{"compound": "indium phosphide (InP)", "system": "Sn_In, defect charge of +1", "method": "hybrid DFT (HSE06)", "onsite force constant Φ_ii of the tin atom along any direction [eV/Å²]": 11.3}
{"compound": "indium arsenide (InAs)", "system": "Sn_In, defect charge of +1", "method": "DFT (r2SCAN)", "remark": "the host's gap nearly or wholly closes in this functional", "onsite force constant Φ_ii of the tin atom along any direction [eV/Å²]": 9.6}
{"compound": "zinc-blende GeSi", "system": "Sn_Ge, ordered cell, neutral defect", "method": "DFT (r2SCAN)", "onsite force constant Φ_ii of the tin atom along any direction [eV/Å²]": 12.5}